When Ti(C2H4)I3 adspecies on the Al termination of Al3Ti(110) is calculated with rev-vdW-DF2 (remark: some starts fell apart, so it may be short-lived), the shortest adsorbate-to-substrate Ti–Al bond distance is 2.72 Å, the shortest bond from adsorbate Ti to surface Ti is 2.80 Å, the shortest adsorbate-to-substrate C–Al bond distance is 2.04 Å, the shortest adsorbate-to-substrate I–Al bond distance is 2.71 Å, the intramolecular Ti–C bond length of the adsorbed species is 2.37 Å and the C-C bond length of the adsorbed species is 1.53 Å.

When Ti(CH3C(CH2)CH3)Br3 adsorbed on Al-terminated γ-TiAl(110) is calculated with rev-vdW-DF2 (remark: some starts fell apart, so it may be short-lived), the shortest adsorbate-to-substrate Ti–Al bond distance is 2.72 Å, the shortest bond from adsorbate Ti to surface Ti is 2.75 Å, the shortest adsorbate-to-substrate Br–Al bond distance is 2.49 Å, the shortest adsorbate-to-substrate C–Al bond distance is 2.10 Å, the longest titanium-bromine bond length in the adsorbate is 2.71 Å and the intramolecular Ti–C bond length of the adsorbed species is 2.45 Å.